DFT results

| formula | space group | method | result |
|---|---|---|---|
| MoOCl4 | P-1 | DFT-HSE06 | theoretical E_g^dir 2.39 eV |
| ThAuGe | P3m1 | DFT-r2SCAN | formation energy per atom -0.82 eV/atom |
| MgNiGa | Imma | DFT-r2SCAN | mean atomic volume 14.4 Å3/atom |
| Cu2Be | I4/mmm | linear response in PBEsol | electron-phonon coupling strength 0.26 |